Simulation summary

## amorphous InGaZnO4 quenched at 3 K/ps, In atom (neighbours O at 2.05, 2.06, 2.10, 2.23 and 2.25 Å; nearest metal In at 3.24 Å; 4.91 Å from the defect) at an O vacancy (charge +1; the missing O was bonded to 2 Ga and 1 Zn; nearest metals Ga at 1.6 Å, Zn at 1.7 Å, Ga at 2.1 Å, Zn at 3.6 Å and Zn at 3.6 Å)
HSE06 on r2SCAN geometries results
remark: a learned potential made the glass; this form is never the stable one in HSE06
s-orbital spin population in the atom's PAW sphere: 0.002 electrons
p-projected spin density integrated over the atomic PAW sphere: 0.001 electrons
net spin of d character in the atom's projector augmented-wave sphere: 0.000 electrons